DFT results

[r²SCAN+rVV10] Co2MnSe6 (cobalt manganese selenide) (C2/m, no. 12): incompressibility = 47 GPa
[r2SCAN] intermetallic Hf3Zr2 (Cmcm, no. 63): incompressibility = 104 GPa